{"compound": "Sn4Co3", "space_group": "C2/m", "method": "DFT-r2SCAN", "avg. Bader charge (Co) [e]": -0.30, "avg. Bader charge (Sn) [e]": 0.22}
{"compound": "Hf2ScP2", "space_group": "P4/mbm", "method": "DFT-r2SCAN", "remark": "metallic, and in good metals electrons carry most of the heat", "bulk/shear modulus ratio": 1.43, "speed of longitudinal sound waves [km s⁻¹]": 5.47, "transverse sound velocity [km s⁻¹]": 3.29, "mean sound speed [km s⁻¹]": 3.64, "θD [K]": 419, "minimum lattice thermal conductivity [W m⁻¹ K⁻¹]": 1.0}